AgCuZnGeTe4 (space group I-4) by r2SCAN+rVV10 -> total magnetic moment per atom 0.00 μB per atom
ordered Mg₀.₂₅Hg₀.₇₅Te (space group P4̄3m, cubic) by HSE06 hybrid DFT -> theoretical VBM–CBM gap 0.70 eV